Simulation summary

PdAu7 (Fm-3m), Cd on the Pd site, 1 out of 4 / LDA / DOS within ~0.4 eV of EF 0.303 states/eV per atom
PtNb2Se6 (C2/m), isolated sheet, 1 ML / BEEF-vdW (remark: doubtful: it includes the strain energy of another functional's geometry) / E_f -0.62 eV/atom
RbBeI3 (C2/m), (001) surface, 18.0 Å film / PBEsol / VBM depth below vacuum 5.67 eV
Nb3Fe7CoAl (P3m1), neutral Nb vacancy (next to 12 Fe and 4 Nb), 36 atoms/cell / PBEsol (remark: not the ground state; doubtful: the cells may be in different spin or electronic states, so their differences needn't come from the stated change) / net spin magnetic moment per cell 23.67 Bohr magnetons
A15 Nb3Al, Cr on the Nb site, 1 out of 24 / r2SCAN / substitution energy E_sub 0.44 eV
orthorhombic AgCNS, Te on the Ag site, 1 out of 8 / GAM / net spin magnetic moment per cell 0.999 Bohr magnetons / largest local magnetic moment (spin contribution) 0.250 Bohr magnetons
In4Al2N5As (Cm), neutral N vacancy (next to 1 Al), 36-atom supercell, elemental reference states / HSE06 (remark: doubtful: it includes the strain energy of another functional's geometry) / E_form 2.41 eV
RuPt(10-11) (R-3m), 4.7-Å-thick slab / r2SCAN / DOS within ~0.2 eV of EF 1.201 states/eV per atom
EuHgPb(10-10) (P6_3mc), 17.2-Å-thick slab / r2SCAN / work function Φ 4.19 eV
MgCd3SeSTe2 (Cm) / GLLB-SC / harmonic mean of the directional hole effective masses 0.318 m_e
HfSeTe (P1), neutral Se vacancy (site 1 of 5), 30-atom supercell, elemental reference states / r²SCAN+D3(BJ) / E_form 4.24 eV
SrPtCuAs2 (P4/nmm), neutral native Cu interstitial, 30-atom supercell, elemental reference states / PET-OMAD-S (machine-learned potential) / E_form 1.52 eV
Y4Au4Si3Ge (Cm) / r²SCAN+SOC (remark: doubtful: the average over energy may be far from the value at the Fermi level itself, and can even change the other way) / DOS within ~0.4 eV of EF 0.362 states/eV per atom
BaIr (P6_3/mmc), Pt on the Ir site (site 1 of 2), 1 out of 16 / r2SCAN / lattice constant a 4.405 Å / lattice constant c 18.08 Å / average nearest-neighbor distance at the 3-coordinate dopant site 2.660 Å / change in cell volume per atom 0.515 %
K3Pb2Cl8 (P-1) / r2SCAN / DOS within ~0.4 eV of EF 0.281 states/eV per atom
ZrTa4C3 (P6_3/mmc), Sn on the Ta site (6-fold site), 12.5% Sn substitution / r2SCAN / lattice constant a 3.164 Å / lattice constant c 26.91 Å / average nearest-neighbor distance at the 6-coordinate dopant site 2.788 Å / change in cell volume per atom 6.441 %
LiScSi2O6 clinopyroxene (C2/c) / HSE06 / calculated direct band gap 7.235 eV
NiAs-type AlAs / r²SCAN+rVV10 / DOS within ~0.4 eV of EF 0.179 states/eV per atom
SrCaPt8B2 (P-31m) / HSE06 / DOS within ~0.4 eV of EF 0.371 states/eV per atom
Rb2H2SeO2Cl4 (Cmc2_1), neutral native H interstitial, 44-atom supercell, elemental reference states / PBEsol / E_form 0.50 eV
Mo2Re2S5TeSe2 (Pm) / PET-MAD-S 1.6 (machine-learned potential) (remark: doubtful: it includes the strain energy of another functional's geometry) / E_f -0.54 eV/atom
CrMnAl(100) (I4mm), 7.1-Å-thick slab / PBEsol (remark: doubtful) / calculated band gap 0.00 eV
TaRhNiZn(100) (I-4m2), 3.9-Å-thick slab / HISS (remark: doubtful: it includes the strain energy of another functional's geometry) / specific surface energy 2.33 J/m^2
alpha-TeVO4, In on the vanadium site, 1 out of 8 / r²SCAN+D3(BJ)-ATM / net spin magnetic moment per cell 6 Bohr magnetons / largest local magnetic moment (spin contribution) 0.806 Bohr magnetons
ScGeSe(100) (P4/nmm), 5.5-Å-thick slab / N12 / work function Φ 3.77 eV
GaAlBSb3 (Imm2) / HSE06 / calculated band gap 0.60 eV
1T-VS2, Al on the vanadium site, 11.1% Al substitution / PBEsol+DMFT / largest persistent d-electron local moment in the paramagnet 0.476 Bohr magnetons / largest instantaneous d-electron local moment 1.857 Bohr magnetons
Ag6Mo2O7F3Cl (P3m1), neutral F vacancy, 38 atoms/cell / PBEsol / max. displacement of host atoms 0.429 Å
La2Ir3Ga (R-3m) / BEEF-vdW / DOS within ~0.4 eV of EF 0.554 states/eV per atom
B3 MgSe, Te on the Mg site, 1 out of 27 / PBEsol / substitution energy E_sub 3.84 eV
Sr2ZnNAs(100) (P2_1/m), 13.0-Å-thick slab / r2SCAN / specific surface energy 0.64 J/m^2
Hf2VS6 (R-3) / PBEsol+DMFT / largest persistent d-electron local moment in the paramagnet 1.061 Bohr magnetons / largest instantaneous d-electron local moment 1.905 Bohr magnetons / mass enhancement factor 1.961